| Formula | Space group | Case | Method | Remark | Result | lab value |
|---|---|---|---|---|---|---|
| C₅H₁₀CdN₄O₄S₂ | P2₁2₁2₁ | - | r2SCAN+D4 | doubtful: the cell isn't fully relaxed | mean electron effective mass 4.08 electron masses | - |
| Na₅FCl₄ | I4/mmm | - | r²SCAN | - | calculated smallest direct gap 5.042 eV | - |
| SnPt₂S₃Se₃ | P3m1 | biaxial ε_∥ = -0.8%, (0001) plane | GW (G0W0@PBEsol) | - | calculated band gap 1.12 eV | - |
| ZnSiP₂ | Pna2₁ | +1.5% uniaxial deformation along [100] | r2SCANh | - | onset of strong absorption (10 per μm) 3.426 eV; reflectance at 589 nm 27.54 %; refractive index at 589 nm 3.208; extinction coefficient at 589 nm 0.000; refractive index at 193 nm 2.214; extinction coefficient at 193 nm 2.908 | unstrained ZnSiP2 (I-42d): refractive index = 3.31 (at 600 nm, in the basal plane, 300 K) |
| Heusler TiRu₂Si | - | +1% uniaxial deformation along [110] | r²SCAN | - | energy relative to the unstrained cell 1.350 meV/atom; uniaxial stress, positive in tension 3.535 GPa | - |
| Mg₂CdI₆ | C2/m | under 2 GPa pressure | HSE06+D3 | - | lattice constant a 17.78 Å; lattice constant b 4.105 Å; lattice constant c 8.167 Å; density 5.266 g/cm³; mean distance to the nearest neighbour 2.887 Å; shortest distance from Mg to its first shell of neighbours 2.876 Å | - |
| Sr₃Sb₂P | P6̄2m | +3.6% shear, axes [11̄00] and [112̄0] | PET-MAD-S 1.6 (machine-learned potential) | - | energy relative to the unstrained cell 2.787 meV/atom; shear stress 0.709 GPa | - |
| Nd₂Co₂Al | Immm | under 5 GPa pressure | SOGGA | doubtful | spin polarisation near the Fermi level 76.63 %; largest spin moment on one atom 2.978 μB | - |